Simulation summary

[HSE] C8H10ClNO3 (P-1, no. 2): calculated band gap Eg = 3.74 eV
[HSE] SnCs2SbH (P21/m, no. 11): calculated band gap Eg = 1.01 eV
[r2SCAN+U] TcCoO5 (C2/c, no. 15): calculated band gap Eg = 1.60 eV
[r²SCAN] Co2Nb2Mg (P4/mbm, no. 127): calculated band gap Eg = 0.00 eV
[HSE] Ag3Cs3Sb2 (R-3m, no. 166): calculated band gap Eg = 1.78 eV
[HSE] FePd2Se6 (C2/m): calculated band gap Eg = 0.00 eV
[HSE] C18H12Br2F4N2 (P-1, no. 2): calculated band gap Eg = 4.21 eV
[HSE] Ag5Cu3F12 (P-62m): calculated band gap Eg = 0.00 eV